Calculated properties

Within PBEsol, a 2D slab of WMoTe4 is found to have a mean 2D Young's modulus of 91.50 N/m.